DFT results

At the r2SCAN meta-GGA level, Pd₄CaSi₂ (P4₂/mnm, #136) shows a reflectance at 450 nm of 54 %, a reflectance at 550 nm of 58 %, a reflectance at 633 nm of 65 % and a reflectance at 650 nm of 65 %.

According to r2SCAN meta-GGA, Zn₂Mg₂Y₃ (C2/m, #12) has a reflectance at 450 nm of 51 %, a reflectance at 550 nm of 50 %, a reflectance at 633 nm of 51 % and a reflectance at 650 nm of 52 %.

According to r2SCAN meta-GGA, ZnLa₆Si₂ (Immm, #71) has a reflectance at 450 nm of 54 %, a reflectance at 550 nm of 60 %, a reflectance at 633 nm of 58 % and a reflectance at 650 nm of 58 %.

According to r2SCAN meta-GGA, SnIrBaGe₂ (I4mm, #107) has a reflectance at 450 nm of 47 %, a reflectance at 550 nm of 43 %, a reflectance at 633 nm of 54 % and a reflectance at 650 nm of 56 %.

At the r2SCAN meta-GGA level, Ca2Ag12Ga5 (R-3m) shows a reflectance at 450 nm of 64 %, a reflectance at 550 nm of 76 %, a reflectance at 633 nm of 79 % and a reflectance at 650 nm of 79 %.

According to r2SCAN meta-GGA, Ca2PtGa3 (P63/mmc) has a reflectance at 450 nm of 52 %, a reflectance at 550 nm of 53 %, a reflectance at 633 nm of 58 % and a reflectance at 650 nm of 59 %.

According to r2SCAN meta-GGA, PdCoFe₂N (P4/mmm, #123) has a reflectance at 450 nm of 50 %, a reflectance at 550 nm of 48 %, a reflectance at 633 nm of 49 % and a reflectance at 650 nm of 50 %.

At the r2SCAN meta-GGA level, IrMo₂B₂ (Immm, #71) shows a reflectance at 450 nm of 57 %, a reflectance at 550 nm of 61 %, a reflectance at 633 nm of 61 % and a reflectance at 650 nm of 61 %.

According to r2SCAN meta-GGA, CrW₇ (R-3m, #166) has a reflectance at 450 nm of 54 %, a reflectance at 550 nm of 57 %, a reflectance at 633 nm of 57 % and a reflectance at 650 nm of 57 %.

At the r2SCAN meta-GGA level, NiBaSi (Pnma, #62) shows a reflectance at 450 nm of 37 %, a reflectance at 550 nm of 43 %, a reflectance at 633 nm of 45 % and a reflectance at 650 nm of 46 %.

According to r2SCAN meta-GGA, WPt2Au (P4/mmm) has a reflectance at 450 nm of 61 %, a reflectance at 550 nm of 57 %, a reflectance at 633 nm of 64 % and a reflectance at 650 nm of 65 %.

At the r2SCAN meta-GGA level, Sn₂Zn₃PtNi (P6₃/mmc, #194) shows a reflectance at 450 nm of 56 %, a reflectance at 550 nm of 55 %, a reflectance at 633 nm of 53 % and a reflectance at 650 nm of 53 %.

At the r2SCAN meta-GGA level, V4MoSn (P4/mmm) shows a reflectance at 450 nm of 55 %, a reflectance at 550 nm of 58 %, a reflectance at 633 nm of 60 % and a reflectance at 650 nm of 60 %.

At the r2SCAN meta-GGA level, Rh₂MgSrGe₂ (P4mm, #99) shows a reflectance at 450 nm of 48 %, a reflectance at 550 nm of 48 %, a reflectance at 633 nm of 49 % and a reflectance at 650 nm of 49 %.

At the r2SCAN+rVV10 level, SnAsSe₄ (C2/m, #12) shows a reflectance at 450 nm of 38 %, a reflectance at 550 nm of 34 %, a reflectance at 633 nm of 30 % and a reflectance at 650 nm of 30 %.

According to r2SCAN meta-GGA, Zr2Au3Al4 (Cmce) has a reflectance at 450 nm of 48 %, a reflectance at 550 nm of 49 %, a reflectance at 633 nm of 49 % and a reflectance at 650 nm of 50 %.

At the r2SCAN+rVV10 level, In₂EuP₂ (P6₃/mmc, #194) shows a reflectance at 450 nm of 43 %, a reflectance at 550 nm of 35 %, a reflectance at 633 nm of 31 % and a reflectance at 650 nm of 31 %.

At the r2SCAN meta-GGA level, In₈ZnLa₂ (P4/mmm, #123) shows a reflectance at 450 nm of 66 %, a reflectance at 550 nm of 73 %, a reflectance at 633 nm of 74 % and a reflectance at 650 nm of 74 %.

At the r2SCAN meta-GGA level, AlEr (Pbcm, #57) shows a reflectance at 450 nm of 51 %, a reflectance at 550 nm of 55 %, a reflectance at 633 nm of 57 % and a reflectance at 650 nm of 58 %.

According to r2SCAN meta-GGA, Ir₂HfMg (P4/mmm, #123) has a reflectance at 450 nm of 45 %, a reflectance at 550 nm of 56 %, a reflectance at 633 nm of 62 % and a reflectance at 650 nm of 62 %.

At the r2SCAN meta-GGA level, Al₃Ag₃Mg (R-3, #148) shows a reflectance at 450 nm of 63 %, a reflectance at 550 nm of 50 %, a reflectance at 633 nm of 45 % and a reflectance at 650 nm of 45 %.

According to r2SCAN meta-GGA, Sc₂GeTe (P6₃/mmc, #194) has a reflectance at 450 nm of 41 %, a reflectance at 550 nm of 38 %, a reflectance at 633 nm of 43 % and a reflectance at 650 nm of 43 %.

According to r2SCAN meta-GGA, Al₂CuPd₆ (P4₂/mnm, #136) has a reflectance at 450 nm of 56 %, a reflectance at 550 nm of 60 %, a reflectance at 633 nm of 61 % and a reflectance at 650 nm of 61 %.

According to r2SCAN meta-GGA, Ru₂WP (P4/mmm, #123) has a reflectance at 450 nm of 57 %, a reflectance at 550 nm of 64 %, a reflectance at 633 nm of 59 % and a reflectance at 650 nm of 58 %.